Calculated properties

## Ru(C3H2O4)3³⁻ (aq), octahedral, doublet, ligand bound by 6 carboxyl O; ligand, in any protonation state: malonate
B3LYP-D4/C-PCM with no outer waters results
E_ZPE: 432.8 kJ mol⁻¹
ruthenium coordination number (CN): 6